{"formula": "NiPSc2", "sg": "#38", "xc": "r2SCAN", "shear modulus μ [GPa]": 71.5, "tensile modulus [GPa]": 178, "Poisson's coefficient ν": 0.25, "mass density [g/cm^3]": 4.47, "bulk modulus B [GPa]": 117, "universal anisotropy index (5G_V/G_R + K_V/K_R − 6)": 0.18}
{"formula": "Y3Pd3Ga2", "sg": "Cmcm", "xc": "r2SCAN", "Re(ε) at 633 nm": -12, "Im(ε) at 633 nm": 15}